Simulation summary

When the (100) surface of Rb2AsCl5 (P21/c) is calculated with r2SCAN+rVV10, the surface energy σ is 0.17 J m-2.
When Ca2Ni7 (R-3m) is calculated with r²SCAN, the E$_{f}$ is -0.10 eV atom⁻¹.